Simulation summary

HSE06 run on Sc4RhPt2Pd (R-3m), Zn(Pt) defect, 1 out of 8 finished: energy of substitution = 2.01 eV
r2SCAN+rVV10 run on V5MoFe2 (I4/mmm), W(Mo) defect, 1 out of 4 finished: energy of substitution = 0.23 eV
r2SCAN+SOC run on Sr4GaBi (C2/c), Pb(Bi) defect, 1 out of 4 (remark: doubtful: it includes the strain energy of another functional's geometry) finished: energy of substitution = 0.62 eV
r2SCAN+SOC run on CaZrIr4Si4 (P4/mmm), Ru(Ir) defect, 1 out of 12 (remark: doubtful: it includes the strain energy of another functional's geometry) finished: energy of substitution = 0.33 eV
PBEsol run on Mg2AgInTe4 (I-42m), Ga(In) defect, 1 out of 4 finished: energy of substitution = 0.06 eV
LDA run on Cu2ZnAlSe4 (I-42m), Ge(Al) defect, 1 out of 4 (remark: doubtful: it includes the strain energy of another functional's geometry) finished: energy of substitution = 1.31 eV
TM run on Y2Ir3Zn (R-3m), Mn(Ir) defect, 1 out of 12 (remark: doubtful: it includes the strain energy of another functional's geometry) finished: energy of substitution = 0.74 eV
r²SCAN run on Ru2RhCo3Al6 (P1), Ga(Co) defect (site 1 of 3), 1 out of 9 (remark: doubtful: the cells may be in different spin or electronic states, so their differences needn't come from the stated change) finished: energy of substitution = 0.90 eV
r²SCAN run on orthorhombic perovskite CaZrO3, K(Zr) defect, 1 out of 8 finished: energy of substitution = 13.67 eV
PBEsol run on TaAu4 (I4/mmm), Ti substituting for Ta, 1 in 5 finished: energy of substitution = -0.69 eV
AM05 run on LaNi2In (Pmma), Pb(In) defect, 1 out of 8 (remark: doubtful: it includes the strain energy of another functional's geometry) finished: energy of substitution = 0.23 eV
PBEsol run on RbHS (R3m), K substitutional on Rb, 1/12 substitution finished: energy of substitution = 0.01 eV
HSE06 run on LaZn5Ga2 (Immm), Sn substituting for Ga, 1 in 8 finished: energy of substitution = 0.47 eV
PBEsol run on CV2 (P-3m1), Fe(V) defect, 1 out of 18 finished: energy of substitution = 0.90 eV
BEEF-vdW run on Cu2ZnSiS4 (Pmn21), O(S) defect (site 2 of 3), 1 out of 16 (remark: doubtful: it includes the strain energy of another functional's geometry) finished: energy of substitution = -1.58 eV
PBEsol run on KSe (P-62m), Ca substituting for K (site 1 of 2), 1 in 18 (remark: doubtful) finished: energy of substitution = -1.66 eV
WC run on CaCoGa4 (P21/m), Ir(Co) defect, 1 out of 4 (remark: doubtful: it includes the strain energy of another functional's geometry) finished: energy of substitution = -0.57 eV
MACE-MPA-0 (machine-learned potential) run on NbCuAl2 (P4/mmm), Pd(Cu) defect, 1 out of 8 finished: energy of substitution = -0.76 eV
AM05 run on Ru5NiAl6 (P4/mmm), Fe substituting for Ru (site 3 of 3), 1 in 20 (remark: doubtful: it includes the strain energy of another functional's geometry) finished: energy of substitution = 0.78 eV
r2SCAN+D3(BJ)-ATM run on NbMo3Se7Te (P1), Al(Mo) defect (next to 5 Se and 1 Te), 1 out of 6 (remark: doubtful: it includes the strain energy of another functional's geometry) finished: energy of substitution = 2.43 eV
r²SCAN run on Sc5PtAu4 (P4/mmm), Ti(Sc) defect (site 2 of 3), 1 out of 20 finished: energy of substitution = 1.17 eV
r²SCAN run on permingeatite (Cu3SbSe4), Pt(Sb) defect, 1 out of 4 finished: energy of substitution = 0.46 eV
HSE06 run on orthorhombic MgSiN2, Cl(N) defect (site 2 of 2), 1 out of 16 (remark: doubtful) finished: energy of substitution = 5.56 eV
r²SCAN run on HfPtS2Se2 (P-3m1), Sb(Se) defect, 1 out of 8 (remark: doubtful: it includes the strain energy of another functional's geometry) finished: energy of substitution = 1.01 eV
r²SCAN run on inverse perovskite Ti3InN, Rh(In) defect, 1 out of 8 (remark: doubtful) finished: energy of substitution = -1.30 eV
AM05 run on Ti4Al3 (Cmmm), Si substituting for Al, 1 in 12 (remark: doubtful: it includes the strain energy of another functional's geometry) finished: energy of substitution = -0.79 eV
r²SCAN run on ReI3 (P21/m), S substituting for I (site 3 of 6), 1 in 18 (remark: doubtful: it includes the strain energy of another functional's geometry) finished: energy of substitution = 0.70 eV
PET-OMat-S (machine-learned potential) run on CaLaBi6 (P4/mmm), Si(Bi) defect (next to 8 Bi and 4 Ca), 1 out of 24 finished: energy of substitution = 1.11 eV
HSE06 run on ScZr2P (Cmcm), Se(P) defect, 1 out of 6 finished: energy of substitution = 0.39 eV
PET-OMAD-S (machine-learned potential) run on IrCoCuSi (F-43m), Au(Cu) defect, 1 out of 8 finished: energy of substitution = 1.60 eV
LDA run on Si3CGe2 (C2221), B substituting for C, 1 in 4 finished: energy of substitution = -0.09 eV
MACE-MPA-0 (machine-learned potential) run on NbMo5 (C2/m), Ta(Nb) defect, 1 out of 6 finished: energy of substitution = -0.12 eV